Q: What does HSE06 + spin-orbit coupling give for holes in IrAsS [Pca21]?
A: The thermoelectric power at 900 K and a carrier density of 1e+18 cm⁻³ is 779 μV/K, the thermoelectric power at 900 K and a carrier density of 1e+19 cm⁻³ is 580 μV/K, the thermoelectric power at 900 K and a carrier density of 1e+20 cm⁻³ is 383 μV/K and the thermoelectric power at 900 K and a carrier density of 1e+21 cm⁻³ is 192 μV/K.

Q: What does HSE06 + spin-orbit coupling give for valence-band holes in BiInAl$_{2}$S$_{6}$ [C2/c]?
A: The thermoelectric power at 900 K and a carrier density of 1e+18 cm⁻³ is 656 μV/K, the thermoelectric power at 900 K and a carrier density of 1e+19 cm⁻³ is 458 μV/K, the thermoelectric power at 900 K and a carrier density of 1e+20 cm⁻³ is 264 μV/K and the thermoelectric power at 900 K and a carrier density of 1e+21 cm⁻³ is 93 μV/K.